compound  space group  functional  excess of the least direct gap over the band gap by DD-r2SCANH [eV]
CsTl(NO3)2  R3m, #160  DD-r2SCANH with spin-orbit coupling  0.45
epsilon-VO(PO4)  Cc  DD-r2SCANH  0.05
Rb2NbO3(OH)  P1, #1  DD-r2SCANH with spin-orbit coupling  0.45
Tl5Se2I  I4/mcm  DD-r2SCANH with spin-orbit coupling  0.00